Calculated properties

Mg5Ta3N8 (R-3m) / r2SCAN / ΔEf: -1.3 eV/atom
BiLa3O7 (No. 63) / r2SCAN / ΔEf: -2.9 eV/atom